Simulation summary

Within PBE, orthorhombic magnesium silicon nitride is found to have a volume of 10.8 Å³ per atom.
the BeCdZnSe3(11-20) surface (#156) (5.9 Å thick layer) was studied in HSE06@PBE, where its electron affinity equals 3.50 eV.
Within revPBE, the AgAl6(11-20) surface (#148) (11.3 Å thick layer) is found to have a theoretical band gap of 0.00 eV.
Cd substituting for Ga in Sc2InGaO6 (R3) (1 in 4) was studied in PBEsol, where its substitution energy equals 3.95 eV.
Within r²SCAN+rVV10, Al on a lattice site in beta-tin (#141) (with 3.12% aluminum) is found to have a density of states within about 0.4 eV of the Fermi level of 0.472 states/eV per atom.
Na2MnN2 (P-3m1) was studied in PBEsol, where its density of states within about 0.2 eV of the Fermi level equals 0.374 states/eV per atom, its spin polarisation near the Fermi level equals 45.81 % and its largest spin moment on one atom equals 2.329 μB.
Within WC, titanium monosilicide (#194) is found to have a theoretical band gap of 0.00 eV. As measured, TiSi (Pnma) has a band gap of 0 eV (metallic, no gap).
Within PBE+D3, rhombohedral ZnIn2S4 (R3m) is found to have a formation energy of -0.70 eV per atom.
Within PBE, the VMoPt4(100) surface (#12) (16.8 Å thick layer) is found to have a work function of 5.35 eV.
Within LDA, the (001) surface of Fe2CoNi (Cmcm) (6.2 Å film) (remark: doubtful: it includes the strain energy of another functional's geometry) is found to have a surface energy of 2.59 J/m².
The (10-10) surface of Ti4Al2CN (P-3m1) (5.3 Å film) was studied in MACE-MPA-0 (machine-learned potential), where its surface energy equals 2.42 J/m².
Within PET-OMAD-S (machine-learned potential), a Hg-for-Ga substitution (next to 4 Ga and 8 Ta) in Ta2Ga3 (#83) (on 1 of 18 sublattice sites) is found to have a substitution energy of 0.77 eV.
Within SCAN, a Hf-for-Zr substitution in ZrWC2 (#187) (with 25% hafnium) is found to have a density of states within about 0.4 eV of the Fermi level of 0.509 states/eV per atom.
the SnGe2N4(010) surface (#11) (4.8 Å thick layer) was studied in PBE0@PBE, where its electron affinity equals 5.68 eV.
The (010) surface of AlGaAs2 (Cm) (4.0 Å film) was studied in LDA, where its ionization potential equals 5.84 eV.
A Ge-for-In substitution in InBP2 (#156) (on 1 of 9 sublattice sites) was studied in r2SCAN, where its lattice constant a equals 3.620 Å, its lattice constant c equals 6.296 Å, its mean distance from the doped site to its 4 nearest neighbours equals 2.333 Å and its change in volume per atom equals -1.468 %.